We ran GGA-PBEsol on YHf2N3 (P-3m1) and found that its bulk modulus is 243 GPa.
We ran HSE on Zr6N5O (C2/m) and found that its volume is 11.9 Å³ per atom.
We ran GGA-PBEsol on the Hg_Al defect (site 2 of 5) in NbWAl10 (P312) (1 in 40) and found that its density of states within about 0.4 eV of the Fermi level is 0.411 states/eV per atom.
When the C_Se defect (site 1 of 2) in Pd3CuSe6 (R3) (1 in 24) is calculated with r2SCAN+rVV10 (remark: doubtful: it includes the strain energy of another functional's geometry), the substitution energy is 4.09 eV.
When TiSiO4 (I41md) is calculated with LDA+U, the mean electron effective mass is 2.04 electron masses.
When the (10-10) surface of Po (R-3m) (8.2 Å film) is calculated with r²SCAN (remark: doubtful), the surface energy is 0.11 J/m².
We ran GGA-PBEsol on SrNiCuSi (R3m) and found that its formation energy is -0.42 eV per atom.
When AlB2(10-11) (P6/mmm) (10.2 Å film) is calculated with LDA, the density of states within about 0.2 eV of the Fermi level is 0.100 states/eV per atom.
When a neutral Ca vacancy in Ca6Sn2O (P-3m1) (27-atom cell, from the pure elements) is calculated with PET-OMAD-S (machine-learned potential), the formation energy is 0.88 eV.
We ran HISS on full-Heusler Ba2AuSb(110) (8.6 Å film) and found that its calculated band gap is 0.81 eV.
When MnPd8 (I4/mmm) is calculated with mBEEF, the net magnetic moment is 0.79 μB per atom.
We ran r²SCAN on Al substituting for Pt in LaPtAs (P63/mmc) (1 in 8) and found that its lattice constant a is 4.342 Å, its lattice constant c is 8.370 Å, its mean distance from the doped site to its 3 nearest neighbours is 2.499 Å and its change in volume per atom is 0.904 %.
When the Sb_As defect in Th3P4-type Pa3As4 (1 in 16) is calculated with r2SCAN+D3(BJ), the density of states within about 0.4 eV of the Fermi level is 1.643 states/eV per atom.
We ran r2SCAN+SOC on the (100) surface of Zr4IrGa (I422) (9.9 Å film) and found that its surface energy is 2.06 J/m².
We ran PET-OMat-S (machine-learned potential) on MoCu2Ru2Ni3 (Pmm2) and found that its transverse speed of sound in a polycrystal is 2.570 km/s and its elastic Debye temperature is 370.5 K.
We ran vdW-DF2 on Zr2Co2Cu(101) (P4/mbm) (12.2 Å film) and found that its work function is 3.89 eV.